First-principles data

## surface reaction RuCl(CO)(a) → RuCl(a) + CO(a) on Al-terminated RuAl(100) with I preadsorbed at 5.6 atoms nm⁻², 1.07 nm² surface supercell
harmonic transition-state theory on r²SCAN+rVV10//rev-vdW-DF2 results
remark: the same calculation in rev-vdW-DF2 missed its lab check on clean surfaces' barriers; the surface itself rearranges; the barrier may be too high, as the path starts above the reactants' lowest state; the saddle has no imaginary mode on a rigid slab
log10 of the backward rate constant in s⁻¹ (300 °C, per site at unit coverages): 5.0

## gaseous AsMe3, name: trimethylarsine
ωB97X-D3(BJ) results
zero-point energy: 3.038 eV

## amorphous Ta2O5 with 4.7 OH per nm², reaction O-H* + HfCp(NMe2)3 → O-Hf(C5H5)(NMe2)2* + HNMe2 (HfCp(NMe2)3 = (cyclopentadienyl)tris(dimethylamido)hafnium), 1.27 nm² cell, gas at 10 Pa
transition-state theory on optB88-vdW//r²SCAN+rVV10 results
remark: r2SCAN+rVV10 missed its lab check on sticking probabilities; an upper limit; no saddle was found; one patch of a glass that a learned potential made; the slab has a lower form
log10 of the net rate per site in s⁻¹, ignoring competing reactions (150 °C): 4.1
log10 of the net rate per site in s⁻¹, ignoring competing reactions (250 °C): 4.1
log10 of the net rate per site in s⁻¹, ignoring competing reactions (350 °C): 4.0
log10 of the net rate per site in s⁻¹, ignoring competing reactions (450 °C): 4.0

## bare (-111)-oriented monoclinic HfO2 surface, ordered monolayer of the phosphonic acid C18H39O3P (R-PO(OH)2 → RPO3H* + H*, R = octadecyl, H* on a surface anion), 2.29 × 10¹⁴ molecules/cm², 1 per cell
rev-vdW-DF2 results
remark: not checked against measurements; protons moved, so the layer isn't quite the equation's product
reaction energy per molecule (from the uncoated surface and the gas, negative if favourable): -4.94 eV
reaction energy per area (from the uncoated surface and the gas, negative if favourable): -11.3 eV/nm²

## amorphous indium gallium zinc oxide with an atomic ratio of In:Ga:Zn = 1:1:2, 11 non-hydroxyl O atoms (those within 4 Å of the defect) at interstitial H (charge -1; as a hydroxyl; nearest metals Ga at 2.4 Å, In at 2.6 Å, Zn at 2.9 Å, Ga at 3.1 Å and Ga at 3.3 Å)
r2SCAN results
remark: not checked against measurements; a learned potential made the glass; metals trap two of the electrons, and in HSE06 such forms are almost never as stable as charge +1; includes a lasting rearrangement of the glass; without the cell's charged background, about 0.2 eV higher per unit of positive charge
mean initial-state O 1s binding-energy shift (relative to the same atoms without the defect): -0.07 eV

## a single Cu adatom on Ta(110) with Mg in a quarter of its top layer
transition-state theory on RPBE with r²SCAN+rVV10's prefactor results
remark: not checked against measurements; the added element's arrangement is assumed
rate per path of hopping in the easiest direction (25 °C): 8.4 s⁻¹
rate per path of hopping in the easiest direction (100 °C): 1700 s⁻¹
rate per path of hopping in the easiest direction (250 °C): 740000 s⁻¹
rate per path of hopping in the easiest direction (400 °C): 2.2e+07 s⁻¹

## vitreous Si4O5N2, reaction Si-N + HF → Si-F + H-N of one molecule with one Si-N bond, one representative scissile bond of 1.73 Å making angles of 107° and 129° at N, first shells: 2 O and 2 N around the attacked Si, 3 Si around the leaving N
r²SCAN on r²SCAN+rVV10 geometries results
remark: the same calculation in r2SCAN+rVV10 missed its lab check on reaction energies; a learned potential made the glass; the attacked bond doesn't fully break
reaction energy (from the free gas and the empty glass, negative if favourable): 0.43 eV

## substitutional Sb at the Σ5(310)[001] symmetric tilt grain boundary in fcc Cu, 1 Sb/(0.20 nm² GB), tension ⊥ GB, T = 0 K, fixed lateral cell, 40-site bicrystal, min. width 3.6 Å, GB–GB distance 12 Å, ε vs. clean bicrystal length, tension > 0
r2SCAN results
normal stress (at 16.5% strain): 12.9 GPa
normal stress (at 17.25% strain): 12.9 GPa